Calculated properties

| formula | space group | system | functional | remark | result | observed |
|---|---|---|---|---|---|---|
| Ag2GeSTe2 | Cmc21 | - | DFT (r2SCAN) | - | softest optical mode frequency at q = 0 (negative if unstable) 22.87 cm⁻¹; lattice thermal conductivity at room temperature, averaged over x, y and z 0.414 W/mK; mean κ_lat of the monoisotopic crystal at room temperature 0.416 W/mK | - |
| Nb3Pd | Pm-3n | - | DFT (PBEsol) | - | softest optical mode frequency at q = 0 (negative if unstable) 82.64 cm⁻¹ | - |
| Sn3Ge2C | I-4m2, #119 | -1% uniaxial strain along [001] | PET-OMAD-S (machine-learned potential) | - | softest optical mode frequency at q = 0 (negative if unstable) 43.87 cm⁻¹ | - |
| BeZn2Te3 | P3m1, #156 | at 1 GPa | DFT (PBEsol) | - | softest optical mode frequency at q = 0 (negative if unstable) 35.52 cm⁻¹; direction-averaged optical dielectric constant 8.464; polarization-averaged long-wavelength refractive index 2.909; extraordinary minus ordinary refractive index 0.018 | - |
| ordered CuIn0.5Ga0.5O2 | P-6m2, #187 | - | DFT (r2SCAN) | - | softest optical mode frequency at q = 0 (negative if unstable) 27.05 cm⁻¹; lattice thermal conductivity at room temperature, averaged over x, y and z 11.69 W/mK; in-plane (⊥ c) lattice thermal conductivity at room temperature 9.019 W/mK; κph ∥ c at room temperature 17.04 W/mK; mean κ_lat of the monoisotopic crystal at room temperature 11.84 W/mK | - |
| NaCdSb | P4/nmm | - | PET-OMat-S (machine-learned potential) | - | softest optical mode frequency at q = 0 (negative if unstable) 39.59 cm⁻¹ | - |
| Ti2SiC | P4/mmm, #123 | +0.5% uniaxial strain along [100] | hybrid DFT (HSE06) | - | softest optical mode frequency at q = 0 (negative if unstable) -83.52 cm⁻¹ | - |
| BiAsSe | C2/m, #12 | at 2 GPa | rVV10 | - | softest optical mode frequency at q = 0 (negative if unstable) -43.79 cm⁻¹ | - |
| ZnAl2SnP4 | I-42m | - | DFT (PBEsol) | - | softest optical mode frequency at q = 0 (negative if unstable) 100.5 cm⁻¹ | - |
| In2O3 | P63/mmc, #194 | - | DFT (PBEsol) | - | softest optical mode frequency at q = 0 (negative if unstable) 66.52 cm⁻¹ | - |
| TiNiSb | P4/nmm, #129 | - | HISS+SOC | - | softest optical mode frequency at q = 0 (negative if unstable) 64.69 cm⁻¹ | - |
| SiBr2Cl | C2/m, #12 | at 1.5 GPa | BEEF-vdW | - | softest optical mode frequency at q = 0 (negative if unstable) 21.13 cm⁻¹ | - |
| C11b Cr2Al | - | +2% uniaxial strain along [100] | PET-OMat-S (machine-learned potential) | - | softest optical mode frequency at q = 0 (negative if unstable) 220.1 cm⁻¹ | - |
| InSiTe3 | P-31m, #162 | -2.4% uniaxial strain along [1-100] | DFT (LDA) | - | softest optical mode frequency at q = 0 (negative if unstable) 32.24 cm⁻¹ | - |
| ordered Sc2S2Te0.5Se0.5 | Imm2, #44 | - | DFT (r2SCAN) | - | softest optical mode frequency at q = 0 (negative if unstable) -33.42 cm⁻¹; direction-averaged optical dielectric constant 4.846; polarization-averaged long-wavelength refractive index 2.201 | - |
| Ni2CuAl3 | Cmmm, #65 | at 5 GPa | DFT (PBEsol) | - | softest optical mode frequency at q = 0 (negative if unstable) 85.13 cm⁻¹ | - |
| Pb3Sn2Se5 | Immm | - | DFT (r2SCAN) | - | softest optical mode frequency at q = 0 (negative if unstable) -56.49 cm⁻¹ | - |
| ordered Ga0.25Al0.25In0.5Sb0.25As0.75 | Pmm2, #25 | - | DFT (PBEsol) | - | softest optical mode frequency at q = 0 (negative if unstable) 49.63 cm⁻¹ | - |
| SrN3Cl | P21/m | - | r2SCAN+D3(BJ) | - | softest optical mode frequency at q = 0 (negative if unstable) 83.40 cm⁻¹; direction-averaged optical dielectric constant 3.088; polarization-averaged long-wavelength refractive index 1.757 | - |
| CaWO4 | I41/a, #88 | +3% uniaxial strain along [001] | DFT (PBEsol) | - | softest optical mode frequency at q = 0 (negative if unstable) 70.63 cm⁻¹ | - |
| CrB4 | Immm, #71 | -0.8% uniaxial strain along [100] | DFT (PBEsol) | - | softest optical mode frequency at q = 0 (negative if unstable) 403.7 cm⁻¹ | - |
| Pb3HgSeTe3 | Amm2, #38 | - | GFN1-xTB (tight binding) | doubtful: it relaxed to a cell whose proportions differ from the given one's by over 8% | softest optical mode frequency at q = 0 (negative if unstable) 28.06 cm⁻¹ | - |
| ordered Si0.5Ge0.125Sn0.375 | Pmm2, #25 | +1.6% biaxial strain in the (010) plane, other dimensions held | DFT (PBEsol) | - | softest optical mode frequency at q = 0 (negative if unstable) 63.57 cm⁻¹ | - |
| ScAg2Al3 | P6/mmm, #191 | on the lattice of ScCu2Al3 | hybrid DFT (HSE06) | - | softest optical mode frequency at q = 0 (negative if unstable) -72.24 cm⁻¹ | - |
| SrAl2O4 | Ama2, #40 | - | rigid-ion Morse (force field) | - | softest optical mode frequency at q = 0 (negative if unstable) -42.00 cm⁻¹ | - |
| MnPt8 | I4/mmm | +2.25% shear strain between [100] and [001] | DFT (PBEsol) | - | softest optical mode frequency at q = 0 (negative if unstable) 98.03 cm⁻¹ | - |
| ordered Cd0.6Zn0.4Se0.4Te0.6 | Imm2, #44 | +2% biaxial strain in the (010) plane, other dimensions held | hybrid DFT (HSE06) | - | softest optical mode frequency at q = 0 (negative if unstable) 33.62 cm⁻¹ | - |
| hexagonal GaN | - | +2.4% uniaxial strain along [1-100] | DFT (r2SCAN) | - | softest optical mode frequency at q = 0 (negative if unstable) 139.6 cm⁻¹; lattice thermal conductivity at room temperature, averaged over x, y and z 208.4 W/mK; in-plane (⊥ c) lattice thermal conductivity at room temperature 208.2 W/mK; κph ∥ c at room temperature 208.7 W/mK; mean κ_lat of the monoisotopic crystal at room temperature 286.8 W/mK | GaN (P63mc): thermal conductivity 2 W/(cm K) (single crystal, 1e+18 carriers per cm³, in the basal plane, 298 K, n-type, laser flash), thermal conductivity 2 W/(cm K), or 200 W/(m K) (single crystal, 1e+18 carriers per cm³, along c, 298 K, n-type, laser flash); unstrained GaN (wurtzite, P63mc): thermal conductivity 2.3 W/(cm K) (298 K) |
| Pt2AuCu3 | P4/mmm, #123 | - | hybrid DFT (HSE06) | - | softest optical mode frequency at q = 0 (negative if unstable) 82.49 cm⁻¹ | - |
| ZnSc2SnN4 | I-4, #82 | - | r2SCAN+D3(BJ) | - | softest optical mode frequency at q = 0 (negative if unstable) 156.9 cm⁻¹; direction-averaged optical dielectric constant 6.177; polarization-averaged long-wavelength refractive index 2.485; extraordinary minus ordinary refractive index 0.003 | - |
| Mg2Al2Te4Se | P-3m1, #164 | +0.5% uniaxial strain along [1-100] | PET-OMAD-S+D3(BJ) (machine-learned potential) | - | softest optical mode frequency at q = 0 (negative if unstable) 30.81 cm⁻¹ | - |
| TiSi3C4 | Pmm2, #25 | +1% biaxial strain in the (001) plane, other dimensions held | DFT (PBEsol) | - | softest optical mode frequency at q = 0 (negative if unstable) 193.8 cm⁻¹; direction-averaged optical dielectric constant 10.31; polarization-averaged long-wavelength refractive index 3.210 | - |